Bi<sub>2</sub>Al<sub>5</sub>Se<sub>8</sub>Br<sub>5</sub> (P3m1)
functional: r²SCAN+D4
atomic volume: 28.5 Å3/atom

Y<sub>2</sub>MnInO<sub>6</sub> (Pmc2<sub>1</sub>)
functional: r²SCAN+U
atomic volume: 13.3 Å3/atom